Relaxed structures from a DFT study of the reaction AsH2C(CH3)3(g) + CH3* → AsHC(CH3)3* + CH4(g) (exchange with a surface group; the molecule's H atom bonds to the surface group's C atom, and the rest of the molecule stays on the surface) at a surface Ga atom on otherwise clean GaP(110); a neighbouring P bears H

They can include metastable forms, forms that only their symmetry keeps from distorting, and reference structures, such as a clean host or a free molecule. Many lattices were held, and may come from another functional. Learned potentials proposed many of the starting structures, and made any amorphous part.

A slab (1 As, 5 C, 30 Ga, 27 H and 30 P atoms), relaxed in r2SCAN+rVV10 with the first 24 atoms held:
93
Lattice="11.5332 0 0 0 10.8736 0 0 0 27.5" pbc="T T F"
H 1.922 3.625 6
H 5.767 3.625 6
H 9.611 3.625 6
H 1.922 9.062 6
H 5.767 9.062 6
H 9.611 9.062 6
H 0 0.534 6.114
H 3.844 0.534 6.114
H 7.689 0.534 6.114
H 0 5.97 6.114
H 3.844 5.97 6.114
H 7.689 5.97 6.114
P 0 1.359 7.282
P 3.844 1.359 7.282
P 7.689 1.359 7.282
Ga 1.922 2.718 7.282
Ga 5.767 2.718 7.282
Ga 9.611 2.718 7.282
P 0 6.796 7.282
P 3.844 6.796 7.282
P 7.689 6.796 7.282
Ga 1.922 8.155 7.282
Ga 5.767 8.155 7.282
Ga 9.611 8.155 7.282
P 1.923 4.021 9.209
P 5.767 4.006 9.23
P 9.609 4.012 9.219
Ga 3.853 5.373 9.179
Ga 7.684 5.372 9.177
Ga 11.528 5.372 9.173
P 1.923 9.448 9.22
P 5.768 9.441 9.226
P 9.606 9.452 9.216
Ga 3.849 10.803 9.166
Ga 7.683 10.811 9.176
Ga 11.531 10.806 9.175
P 3.848 1.298 11.091
P 7.684 1.285 11.116
P 11.527 1.281 11.122
Ga 1.913 2.649 11.097
Ga 9.603 2.652 11.125
P 3.848 6.704 11.135
P 7.689 6.704 11.13
P 11.521 6.715 11.118
Ga 1.922 8.065 11.109
Ga 5.77 8.073 11.134
Ga 9.6 8.084 11.112
Ga 5.777 2.668 11.162
P 1.921 4.063 13.008
P 5.783 9.447 13.047
P 1.916 9.455 13.036
P 9.59 9.469 13.035
Ga 3.861 10.771 12.984
P 5.77 3.978 13.112
P 9.594 4.014 13.061
Ga 3.895 5.396 13.138
Ga 7.656 5.385 13.123
Ga 11.506 5.389 13.096
Ga 11.523 10.807 13.086
Ga 7.668 10.861 13.105
Ga 1.761 2.349 14.516
Ga 9.585 2.257 14.583
Ga 1.914 7.702 14.554
Ga 9.598 7.72 14.554
P 3.854 1.377 14.844
Ga 5.774 7.895 14.8
Ga 5.926 2.678 15.1
P 7.689 1.118 15.154
P 11.509 1.11 15.178
P 3.839 6.608 15.164
P 7.692 6.586 15.152
P 11.522 6.58 15.153
H 3.62 0.487 15.923
C 5.748 3.648 16.805
H 4.86 4.284 16.798
H 6.63 4.274 16.965
As 6.045 9.25 17.003
H 5.592 10.674 17.203
H 7.497 9.441 17.35
H 5.671 2.927 17.624
H 5.394 6.408 17.832
H 3.414 7.996 17.769
C 3.829 8.525 18.631
H 3.495 9.567 18.602
H 6.885 6.864 18.672
C 5.795 6.961 18.686
C 5.35 8.419 18.676
H 3.409 8.066 19.534
H 5.426 6.478 19.599
H 7.005 9.116 19.912
C 5.914 9.176 19.872
H 5.626 10.231 19.861
H 5.521 8.731 20.794

A slab (1 As, 5 C, 30 Ga, 27 H and 30 P atoms), relaxed in r2SCAN+rVV10 with the first 24 atoms held:
93
Lattice="11.5332 0 0 0 10.8736 0 0 0 27.5" pbc="T T F"
H 1.922 3.625 6
H 5.767 3.625 6
H 9.611 3.625 6
H 1.922 9.062 6
H 5.767 9.062 6
H 9.611 9.062 6
H 0 0.534 6.114
H 3.844 0.534 6.114
H 7.689 0.534 6.114
H 0 5.97 6.114
H 3.844 5.97 6.114
H 7.689 5.97 6.114
P 0 1.359 7.282
P 3.844 1.359 7.282
P 7.689 1.359 7.282
Ga 1.922 2.718 7.282
Ga 5.767 2.718 7.282
Ga 9.611 2.718 7.282
P 0 6.796 7.282
P 3.844 6.796 7.282
P 7.689 6.796 7.282
Ga 1.922 8.155 7.282
Ga 5.767 8.155 7.282
Ga 9.611 8.155 7.282
P 1.922 4.018 9.21
P 5.769 4.018 9.215
P 9.61 4.011 9.217
Ga 3.846 5.379 9.18
Ga 7.692 5.38 9.181
Ga 11.529 5.376 9.177
P 1.923 9.448 9.224
P 5.768 9.436 9.232
P 9.607 9.452 9.219
Ga 3.852 10.798 9.163
Ga 7.682 10.805 9.174
Ga 11.531 10.803 9.172
P 3.848 1.282 11.098
P 7.687 1.265 11.13
P 11.526 1.268 11.126
Ga 1.912 2.634 11.089
Ga 5.779 2.646 11.107
Ga 9.603 2.643 11.114
P 3.847 6.717 11.126
P 7.692 6.722 11.124
P 11.523 6.73 11.116
Ga 1.922 8.08 11.126
Ga 9.602 8.099 11.128
Ga 5.771 8.089 11.163
P 9.597 4.037 13.023
P 1.916 4.066 12.978
P 5.777 4.062 13.009
Ga 3.886 10.727 12.983
Ga 3.854 5.439 13.139
Ga 7.689 5.45 13.139
Ga 11.51 5.408 13.092
P 1.92 9.442 13.076
P 5.778 9.377 13.126
P 9.6 9.451 13.08
Ga 7.652 10.791 13.106
Ga 11.529 10.801 13.1
Ga 9.606 2.303 14.539
Ga 1.73 2.398 14.518
Ga 5.944 2.404 14.583
Ga 1.928 7.664 14.594
Ga 9.57 7.679 14.606
P 3.83 1.396 14.836
Ga 5.751 7.991 15.107
P 7.728 1.123 15.18
P 11.502 1.132 15.186
P 3.844 6.558 15.171
P 7.66 6.565 15.185
P 11.518 6.555 15.162
H 3.865 0.545 15.969
H 5.726 4.09 16.441
As 5.689 9.573 16.995
H 7.177 9.442 17.286
H 5.734 2.519 17.361
C 5.638 3.606 17.423
H 5.328 6.485 17.727
H 3.198 7.865 17.672
H 4.663 3.866 17.835
H 6.437 4 18.051
C 3.56 8.421 18.542
H 3.123 9.425 18.521
C 5.669 7.066 18.588
H 6.763 7.083 18.574
C 5.084 8.471 18.582
H 3.181 7.911 19.437
H 5.35 6.533 19.495
C 5.544 9.239 19.818
H 5.15 10.259 19.832
H 6.635 9.297 19.873
H 5.19 8.728 20.724

A slab (1 As, 5 C, 30 Ga, 27 H and 30 P atoms), relaxed in r2SCAN+rVV10 with the first 24 atoms held:
93
Lattice="11.5332 0 0 0 10.8736 0 0 0 27.5" pbc="T T F"
H 1.922 3.625 6
H 5.767 3.625 6
H 9.611 3.625 6
H 1.922 9.062 6
H 5.767 9.062 6
H 9.611 9.062 6
H 0 0.534 6.114
H 3.844 0.534 6.114
H 7.689 0.534 6.114
H 0 5.97 6.114
H 3.844 5.97 6.114
H 7.689 5.97 6.114
P 0 1.359 7.282
P 3.844 1.359 7.282
P 7.689 1.359 7.282
Ga 1.922 2.718 7.282
Ga 5.767 2.718 7.282
Ga 9.611 2.718 7.282
P 0 6.796 7.282
P 3.844 6.796 7.282
P 7.689 6.796 7.282
Ga 1.922 8.155 7.282
Ga 5.767 8.155 7.282
Ga 9.611 8.155 7.282
P 1.925 4.021 9.209
P 5.769 4.005 9.231
P 9.611 4.012 9.219
Ga 3.855 5.373 9.179
Ga 7.686 5.372 9.178
Ga 11.53 5.372 9.173
P 1.924 9.448 9.218
P 5.769 9.439 9.227
P 9.607 9.452 9.215
Ga -0.001 10.806 9.175
Ga 3.852 10.803 9.166
Ga 7.684 10.811 9.176
P -0.001 1.282 11.12
P 3.853 1.296 11.091
P 7.689 1.285 11.116
Ga 1.919 2.648 11.095
Ga 9.607 2.651 11.124
P 3.851 6.703 11.134
P 7.692 6.702 11.132
P 11.524 6.716 11.115
Ga 1.925 8.065 11.105
Ga 5.774 8.073 11.136
Ga 9.603 8.085 11.11
Ga 5.78 2.666 11.162
P 1.927 4.06 13.005
P 5.79 9.446 13.049
P 1.923 9.457 13.029
P 9.596 9.472 13.031
Ga 3.869 10.77 12.986
P 5.776 3.975 13.113
P 9.6 4.011 13.061
Ga 3.902 5.391 13.135
Ga 7.663 5.382 13.125
Ga 11.513 5.385 13.091
Ga 11.529 10.808 13.084
Ga 7.673 10.863 13.106
Ga 1.766 2.348 14.514
Ga 1.925 7.7 14.537
Ga 9.61 7.718 14.541
Ga 9.59 2.255 14.585
P 3.858 1.376 14.845
Ga 5.783 7.888 14.797
Ga 5.93 2.68 15.105
P 0 6.581 15.144
P 7.694 1.119 15.157
P 11.515 1.107 15.177
P 3.846 6.605 15.158
P 7.704 6.587 15.153
H 3.618 0.488 15.924
C 5.739 3.64 16.816
H 4.832 4.248 16.821
H 6.601 4.292 16.975
As 6.008 9.261 17.005
H 5.585 10.699 17.166
H 7.451 9.426 17.399
H 5.691 2.911 17.631
H 3.333 8.041 17.72
H 5.304 6.448 17.894
H 3.4 9.641 18.5
C 3.726 8.598 18.576
C 5.679 7.024 18.744
C 5.244 8.484 18.674
H 6.768 6.923 18.769
H 3.275 8.175 19.48
H 5.279 6.572 19.659
H 5.485 10.329 19.814
H 6.86 9.217 19.943
C 5.771 9.274 19.866
H 5.347 8.858 20.788

A slab (1 As, 5 C, 30 Ga, 27 H and 30 P atoms), relaxed in r2SCAN+rVV10 with the first 24 atoms held:
93
Lattice="11.5332 0 0 0 10.8736 0 0 0 27.5" pbc="T T F"
H 1.922 3.625 6
H 5.767 3.625 6
H 9.611 3.625 6
H 1.922 9.062 6
H 5.767 9.062 6
H 9.611 9.062 6
H 0 0.534 6.114
H 3.844 0.534 6.114
H 7.689 0.534 6.114
H 0 5.97 6.114
H 3.844 5.97 6.114
H 7.689 5.97 6.114
P 0 1.359 7.282
P 3.844 1.359 7.282
P 7.689 1.359 7.282
Ga 1.922 2.718 7.282
Ga 5.767 2.718 7.282
Ga 9.611 2.718 7.282
P 0 6.796 7.282
P 3.844 6.796 7.282
P 7.689 6.796 7.282
Ga 1.922 8.155 7.282
Ga 5.767 8.155 7.282
Ga 9.611 8.155 7.282
P 1.924 4.023 9.207
P 5.768 4.005 9.231
P 9.609 4.011 9.22
Ga 3.855 5.374 9.179
Ga 7.684 5.372 9.174
Ga 11.527 5.372 9.173
P 1.923 9.447 9.218
P 5.768 9.439 9.229
P 9.606 9.453 9.213
Ga 3.85 10.801 9.163
Ga 7.682 10.812 9.179
Ga 11.531 10.805 9.173
P 3.85 1.296 11.084
P 7.686 1.28 11.126
P 11.531 1.278 11.117
Ga 1.915 2.645 11.089
Ga 9.606 2.645 11.122
P 3.848 6.706 11.135
P 7.689 6.708 11.122
P 11.52 6.718 11.116
Ga 1.922 8.067 11.109
Ga 5.77 8.078 11.143
Ga 9.6 8.09 11.109
Ga 5.778 2.662 11.159
P 1.917 4.056 12.997
P 1.923 9.461 13.033
P 9.594 9.478 13.03
Ga 3.865 10.781 12.983
P 5.772 3.976 13.104
P 9.598 4.002 13.058
Ga 3.891 5.384 13.13
Ga 7.664 5.373 13.096
Ga 11.507 5.385 13.09
P 5.785 9.454 13.063
Ga 11.528 10.811 13.085
Ga 7.673 10.87 13.132
Ga 1.754 2.351 14.513
Ga 1.927 7.698 14.536
Ga 9.616 7.718 14.529
Ga 9.573 2.253 14.594
P 3.856 1.397 14.832
Ga 5.774 7.847 14.76
Ga 5.927 2.702 15.11
P 0 6.581 15.142
P 7.716 6.573 15.12
P 7.677 1.121 15.189
P 11.507 1.108 15.179
P 3.836 6.587 15.156
H 3.625 0.492 15.895
C 5.762 3.717 16.795
H 4.841 4.303 16.813
H 6.612 4.399 16.884
As 6.065 8.754 17.206
H 3.217 9.793 17.305
H 5.103 0.719 17.503
H 5.774 3.027 17.642
H 7.456 9.223 17.556
H 6.15 7.403 17.873
H 3.29 8.347 18.322
C 3.511 9.418 18.291
C 5.292 0.319 18.501
C 4.978 9.705 18.596
H 6.336 0.528 18.75
H 2.878 9.916 19.035
H 4.657 0.87 19.206
C 5.36 9.164 19.968
H 5.129 8.1 20.065
H 6.422 9.309 20.181
H 4.789 9.702 20.736

A slab (1 As, 5 C, 30 Ga, 27 H and 30 P atoms), relaxed in r2SCAN+rVV10 with the first 24 atoms held:
93
Lattice="11.5332 0 0 0 10.8736 0 0 0 27.5" pbc="T T F"
H 1.922 3.625 6
H 5.767 3.625 6
H 9.611 3.625 6
H 1.922 9.062 6
H 5.767 9.062 6
H 9.611 9.062 6
H 0 0.534 6.114
H 3.844 0.534 6.114
H 7.689 0.534 6.114
H 0 5.97 6.114
H 3.844 5.97 6.114
H 7.689 5.97 6.114
P 0 1.359 7.282
P 3.844 1.359 7.282
P 7.689 1.359 7.282
Ga 1.922 2.718 7.282
Ga 5.767 2.718 7.282
Ga 9.611 2.718 7.282
P 0 6.796 7.282
P 3.844 6.796 7.282
P 7.689 6.796 7.282
Ga 1.922 8.155 7.282
Ga 5.767 8.155 7.282
Ga 9.611 8.155 7.282
P 1.924 4.02 9.209
P 5.767 4.005 9.231
P 9.608 4.012 9.218
Ga 3.853 5.373 9.178
Ga 7.684 5.372 9.177
Ga 11.528 5.37 9.171
P 1.924 9.449 9.217
P 5.769 9.437 9.23
P 9.606 9.452 9.214
Ga 3.853 10.8 9.164
Ga 7.683 10.81 9.175
Ga 11.53 10.804 9.173
P 3.852 1.291 11.092
P 7.686 1.282 11.115
P 11.531 1.277 11.119
Ga 1.918 2.643 11.093
Ga 9.607 2.646 11.118
P 3.847 6.706 11.132
P 7.69 6.703 11.131
P 11.524 6.718 11.111
Ga 1.923 8.069 11.104
Ga 5.772 8.072 11.142
Ga 9.6 8.084 11.109
Ga 5.777 2.663 11.16
P 9.602 4.011 13.05
P 1.924 4.057 13.001
P 1.922 9.457 13.031
P 9.593 9.47 13.032
Ga 3.871 10.768 12.99
P 5.77 3.981 13.106
Ga 3.894 5.394 13.13
Ga 7.664 5.375 13.118
Ga 11.513 5.386 13.083
P 5.789 9.438 13.064
Ga 11.527 10.806 13.085
Ga 7.67 10.86 13.106
Ga 1.764 2.349 14.515
Ga 1.922 7.698 14.538
Ga 9.609 7.711 14.538
Ga 9.593 2.264 14.578
P 3.86 1.381 14.844
Ga 5.776 7.865 14.813
P 7.692 1.138 15.143
Ga 5.924 2.69 15.096
P 7.709 6.571 15.15
P 11.532 6.575 15.139
P 11.512 1.109 15.177
P 3.834 6.594 15.161
H 3.632 0.498 15.929
C 5.763 3.638 16.816
H 4.907 4.317 16.817
H 6.674 4.213 16.999
As 6.122 9.213 17.006
H 7.533 9.727 17.056
H 5.44 10.536 17.26
H 5.643 2.903 17.618
H 6.018 6.32 17.947
H 4.38 6.946 18.144
C 5.376 6.926 18.592
H 8.023 7.676 18.791
C 5.943 8.324 18.802
H 4.013 9.256 19.217
C 7.335 8.248 19.42
H 5.302 6.42 19.562
H 7.763 9.241 19.588
C 5.008 9.167 19.662
H 5.402 10.173 19.83
H 7.267 7.739 20.388
H 4.89 8.683 20.639

A slab (1 As, 4 C, 30 Ga, 23 H and 30 P atoms), relaxed in r2SCAN+rVV10 with the first 24 atoms held:
88
Lattice="11.5332 0 0 0 10.8736 0 0 0 27.5" pbc="T T F"
H 1.922 3.625 6
H 5.767 3.625 6
H 9.611 3.625 6
H 1.922 9.062 6
H 5.767 9.062 6
H 9.611 9.062 6
H 0 0.534 6.114
H 3.844 0.534 6.114
H 7.689 0.534 6.114
H 0 5.97 6.114
H 3.844 5.97 6.114
H 7.689 5.97 6.114
P 0 1.359 7.282
P 3.844 1.359 7.282
P 7.689 1.359 7.282
Ga 1.922 2.718 7.282
Ga 5.767 2.718 7.282
Ga 9.611 2.718 7.282
P 0 6.796 7.282
P 3.844 6.796 7.282
P 7.689 6.796 7.282
Ga 1.922 8.155 7.282
Ga 5.767 8.155 7.282
Ga 9.611 8.155 7.282
P 1.921 4.018 9.21
P 5.769 4.02 9.212
P 9.61 4.009 9.219
Ga 3.844 5.379 9.18
Ga 7.693 5.381 9.18
Ga 11.528 5.377 9.178
P 1.923 9.445 9.225
P 5.768 9.436 9.232
P 9.608 9.45 9.22
Ga 3.851 10.796 9.163
Ga 7.682 10.803 9.175
Ga 11.531 10.802 9.173
P 3.849 1.281 11.098
P 7.688 1.263 11.132
P 11.528 1.261 11.128
Ga 1.911 2.631 11.088
Ga 5.779 2.643 11.098
Ga 9.608 2.637 11.116
P 3.847 6.717 11.124
P 7.692 6.724 11.121
P 11.523 6.729 11.119
Ga 1.922 8.081 11.133
Ga 9.602 8.101 11.133
Ga 5.771 8.089 11.163
P 9.598 4.033 13.021
P 1.918 4.06 12.975
P 5.778 4.062 12.997
Ga 3.892 10.727 12.987
Ga 3.853 5.434 13.133
Ga 7.691 5.447 13.131
Ga 11.512 5.403 13.095
P 1.924 9.443 13.084
P 5.777 9.37 13.132
P 9.599 9.454 13.087
Ga 7.646 10.79 13.111
Ga 11.532 10.8 13.111
Ga 9.608 2.305 14.544
Ga 1.736 2.394 14.52
Ga 5.953 2.396 14.554
Ga 1.939 7.656 14.597
Ga 9.573 7.673 14.605
P 3.84 1.401 14.847
Ga 5.755 7.972 15.11
P 7.725 1.131 15.193
P 11.504 1.132 15.191
P 3.849 6.539 15.168
P 7.667 6.552 15.178
P 11.523 6.553 15.159
H 3.886 0.539 15.973
As 5.65 9.521 17.013
H 7.149 9.477 17.268
H 5.49 6.398 17.716
H 3.279 7.654 17.727
H 6.908 7.082 18.525
C 5.819 6.997 18.57
C 3.63 8.22 18.595
C 5.149 8.363 18.596
H 3.132 9.195 18.602
H 5.561 6.442 19.483
H 3.308 7.676 19.492
C 5.595 9.143 19.83
H 6.682 9.265 19.857
H 5.141 10.137 19.87
H 5.296 8.601 20.737
